Calculated properties

low-density non-crystalline InGaZnO$_{4}$ (mass density 5.53 g/cm³), Zn atom (neighbours O at 1.94, 1.99, 2.02 and 2.05 Å; nearest metal Ga at 3.07 Å; 3.26 Å from the defect) at an O vacancy (charge +1; the missing O was bonded to 2 In and 1 Ga; nearest metals In at 2.0 Å, Ga at 2.0 Å, In at 2.7 Å, Ga at 2.9 Å and Zn at 3.3 Å)
functional: HSE06 on r2SCAN geometries
remark: not checked against measurements; a learned potential made the glass; the isotropic part lacks core polarization; this form is never the stable one in HSE06
isotropic value of the ⁶⁷Zn hyperfine A tensor: -5.8 MHz
⁶⁷Zn hyperfine principal value (smallest in magnitude): -5.5 MHz
principal ⁶⁷Zn hyperfine coupling constant of intermediate magnitude: -5.8 MHz
principal ⁶⁷Zn hyperfine coupling constant of largest magnitude: -6.1 MHz